DFT results

compound; system; functional; remark; result
methylated amorphous SiO₂ as a model for SiOCH, with 2.8 Si–CH₃ nm⁻² and 1.4 OH nm⁻²; reaction OH* + imidazole → N2C3H3* + H2O, surface cell area 1.45 nm²; optB88-vdW//r2SCAN+rVV10; "r2SCAN+rVV10 missed its lab check on barriers; one patch of a glass that a learned potential made; the slab may have a lower form"; "transition-state energy relative to the adsorbed state 2.45 eV; transition-state energy relative to the separated reactants 1.25 eV"
amorphous HfO₂ with 6.7 OH/nm²; "reaction C6H15OSi* + H* → C6H16OSi at a full inhibitor layer of butyl(dimethylamino)dimethylsilane (bound by SiMe2(nBu)(NMe2) + H* → SiC6H15* + C2H7N; 2.5 per nm²), surface cell area 1.19 nm²"; ωB97M-V//r2SCAN+rVV10; "r2SCAN+rVV10 missed its lab check on layers' densities and losses; crowded by its periodic images; one patch of a glass that a learned potential made"; activation energy barrier 0.52 eV
Si(111) with one H on each top Si atom; "etch step (*Si)2Si(OH)2 + HF(g) → (*Si)SiF(OH)2 + *SiH (HF breaking the Si-Si back bond; once the site has reacted with 1 H2O), 1.15 nm² supercell"; RPBE//r2SCAN+rVV10; r2SCAN+rVV10 missed its lab check on barriers; "intrinsic barrier from the adsorbed state 1.74 eV; transition-state energy relative to the separated reactants 1.44 eV; barrier height for the reverse reaction 2.16 eV"
otherwise H-covered Si(001)-2×1; "reaction BH2* + H* → BH* + H2(g) (elimination from an adsorbed fragment; the group's H leaves with the other site's H) at neighbouring atoms of two dimers in one row (Ge-BH2 and Ge-H), 2.36 nm² cell"; r2SCAN+rVV10; "not checked against measurements; a lower path may exist; other bonds change too; the surface rearranged as it relaxed"; reaction barrier 2.90 eV
a-Si₃N₄ with 4.3 NH₂/nm² and 4.3 NH/nm²; reaction N-H* + IMe → N* and (IMe·H)* (IMe = 1,3-dimethylimidazol-2-ylidene), surface cell area 1.16 nm²; r2SCAN+rVV10; "this method missed its lab check on barriers; its edge-sharing tetrahedra may be unusually reactive; one patch of a glass that a learned potential made; the slab has a lower form"; "transition-state energy relative to the adsorbed state 0.46 eV; transition-state energy relative to the separated reactants -0.50 eV"
amorphous Al₂O₃ with 7.2 OH/nm²; reaction O-H* + RuCp2 → O-Ru(C5H5)* + CpH (RuCp2 = bis(cyclopentadienyl)ruthenium), surface cell area 1.11 nm²; ωB97M-V//r2SCAN+rVV10; "r2SCAN+rVV10 missed its lab check on barriers; one patch of a glass that a learned potential made; the slab has a lower form"; "transition-state energy relative to the adsorbed state 2.37 eV; transition-state energy relative to the separated reactants 1.41 eV"